Calculated properties

1. non-crystalline Ta2O5, reaction Ta-O + NH3 → Ta-NH2 + H-O of one molecule with one Ta-O bond, at one 2.13 Å bond picked as typical, with the attacked Ta bonded to 6 O, and the leaving O to 3 Ta at angles of 98° and 147° to the bond: PBE0-D3(BJ) on r2SCAN+rVV10 geometries (remark: barely checked against measurements; a learned potential made the glass; probably about 0.2 eV too low, to judge by coupled cluster on molecules; the search is unsure in glasses with a metal; the attacked bond doesn't fully break) transition-state energy (relative to the free gas and the empty glass) 1.50 eV, activation barrier (from the molecule's lowest state beside the bond) 1.51 eV
2. gas-phase dissociative electron attachment e⁻ + TeH(OMe) → TeH⁻ + OCH3: r2SCAN-D4//ωB97X-D3(BJ) (remark: not checked against measurements) thermochemical threshold energy at 0 K -0.18 eV
3. bare Co(0001) surface, ordered monolayer of the phosphonic acid C2H7O3P (R-PO(OH)2 → RPO3H* + ½ H2, R = ethyl), 3.81 molecules per nm², 1 per cell: rev-vdW-DF2 (remark: this kind of calculation missed its lab check; such changes were mostly too negative) change in work function on coating -1.57 eV
4. aluminum nitride, Al_N defect, charge 0, spin 1, about C3v symmetry, nucleus: N with 4 Al at 1.87 to 1.92 Å, 3.17 Å from the atom with the most spin, mean of 6 alike: PBEsol on HSE06 geometries (remark: the sign means little, as η is near 1) quadrupole coupling eQVzz/h of ¹⁴N 0.33 MHz
5. hydroxyl-terminated α-Al2O3(0001), 15.3 bridging OH per nm², reaction O-H* + AlBr3 → O-AlBr2* + HBr (first ligand exchange), 1.37 nm² cell: ωB97M-V//r2SCAN+rVV10 (remark: not checked against measurements) adsorption energy before reaction (negative if bound) -3.00 eV, reaction energy (from the separated reactants to the separated products) -1.63 eV, reaction energy (from the separated reactants to the separated products, at the best site found) -1.71 eV, reaction energy (from the separated reactants to the adsorbed products, before desorption) -2.12 eV, desorption energy of the gaseous product 0.48 eV
6. cubic Y2O3 in Ia-3, interstitial H next to interstitial H, charge 0, atom: Y with 6 O at 2.18 to 2.64 Å, 3.6 Å from the defect: r2SCAN Bader charge of Y (ground state) 2.20 e, change in the Bader charge of Y (from the perfect crystal) 0.00 e
7. (101) surface of α-cristobalite SiO2 with a single-silanol density of 4.9 nm⁻², N atom (in a molecule with no bond to the surface; bonded to 2 C and Sn) of intact adsorbed Sn(NMe2)4, coverage 0.61 per nm²: PBEsol ΔSCF on r2SCAN+rVV10 geometries (remark: not checked against measurements) core-level N 1s binding-energy shift (relative to N bonded to 2 C and Sn in gaseous Sn(NMe2)4) 0.85 eV
8. amorphous mixed oxide of indium, gallium and zinc in the atomic proportions 2:1:1, O atom (bonded to 3 In and 1 Zn; 3.05 Å from the defect) at interstitial H (charge +1; as a hydroxyl; nearest metals Zn at 2.5 Å, In at 2.6 Å, In at 2.7 Å, In at 2.9 Å and In at 3.2 Å): HSE06 on r2SCAN geometries (remark: such values missed their lab check; a learned potential made the glass) quadrupole coupling C_Q of ¹⁷O -2.45 MHz
9. monoclinic YAl3N4 in Cm, No. 8, S_N defect, an ordered alloy, on the 2a site with 4 Al neighbours at a mean 2.02 Å: r2SCAN distance from the S atom to its nearest neighbour, Al (charge +1) 2.32 Å, displacement of the S atom from the lattice site (charge +1) 0.06 Å
10. an isolated pair of neutral Ge and Pb atoms, lowest electronic state found, relative to the separate atoms: scalar-relativistic PBE0 (remark: not checked against measurements) interaction energy (0.35 Å apart) 9056.2 eV, interaction energy (0.4 Å apart) 6249.0 eV, interaction energy (0.45 Å apart) 4422.0 eV, interaction energy (0.5 Å apart) 3156.6 eV, interaction energy (0.6 Å apart) 1674.2 eV, interaction energy (0.7 Å apart) 958.7 eV
11. cubic boron arsenide in F-43m, No. 216, Mo_B defect, charge +1, 2 unpaired electrons, no free-carrier scattering: r2SCAN + T-matrix and Boltzmann transport (remark: this method missed its lab check on dopants that give free carriers; leaves out scattering by the defect's spin or reorientation) threshold defect concentration (lowering the lattice thermal conductivity at 300 K by 10%) 3.8e+17 cm⁻³, threshold defect concentration (lowering the lattice thermal conductivity at 300 K by 50%) 4.1e+18 cm⁻³
12. ZrSiO4 in I41/amd, interstitial H next to interstitial H, charge 0, atom: O with 1 Si at 1.63 Å and 2 Zr at 2.16 to 2.25 Å, 2.2 Å from the defect: r2SCAN Bader charge of O (ground state) -1.48 e, change in the Bader charge of O (from the perfect crystal) 0.00 e
13. a-Si3N4 with 4.3 NH2/nm² and 4.3 NH/nm², reaction [C4H7O2]* + MoO2Cl2 → Cl* + [C4H7O2]MoO2Cl at a full inhibitor layer of butanoic acid (bound by nPrCOOH + NH2* → C4H7O2* + NH3; 4.3 per nm²), 1.16 nm² cell, gas at 10 Pa: transition-state theory on HSE06-D3(BJ)//r2SCAN+rVV10 (remark: not checked against measurements; a higher saddle may lie on the way; from a constrained structure, not a true saddle; its edge-sharing tetrahedra may be unusually reactive; one patch of a glass that a learned potential made; other bonds change too; the slab has a lower form; the true top may be higher; with estimated vibrations) log10 of the net rate per site in s⁻¹, ignoring competing reactions (250 °C) -22.4, log10 of the net rate per site in s⁻¹, ignoring competing reactions (400 °C) -17.5, log10 of the net rate per site in s⁻¹, ignoring competing reactions (550 °C) -14.4
14. amorphous HfO2 with 6.7 OH per 100 Å² of surface, thiophene adsorbed, 1.19 nm² cell: rev-vdW-DF2//r2SCAN+rVV10 (remark: not checked against measurements; one patch of a glass that a learned potential made) molecular adsorption energy (negative if bound) -0.63 eV
15. clean Ru(0001) surface, reaction [C6H17NSi2]H* + Hf(NMe2)4 → [C6H17NSi2]Hf(NMe2)3* + HNMe2 (Hf(NMe2)4 = tetrakis(dimethylamido)hafnium) at a full inhibitor layer of hexamethyldisilazane (bound by SiMe3(NHSiMe3) → Si2C6H18N* + ½ H2; 1.9 per nm²), 1.57 nm² cell, gas at 10 Pa: transition-state theory on r2SCAN+rVV10 (remark: not checked against measurements; other bonds change too; with estimated vibrations) Arrhenius activation energy of the reaction from the adsorbed state (250 °C) 0.16 eV, log10 of the prefactor of the reaction from the adsorbed state in s⁻¹ (250 °C) 8.6, log10 of the rate constant of the reaction from the adsorbed state in s⁻¹ (250 °C) 7.1, log10 of the reverse rate constant in s⁻¹ (250 °C) 4.1, Arrhenius activation energy of desorption of the gaseous product (250 °C) 0.89 eV, log10 of the prefactor of desorption of the gaseous product in s⁻¹ (250 °C) 18.1
16. CH2CHCCH on Mo(110): RPBE//rev-vdW-DF2 (remark: the same calculation in rev-vdW-DF2 missed its lab check) adsorption energy (negative if bound) -3.61 eV, formation energy (against CH4(g) and H2(g)) 3.51 eV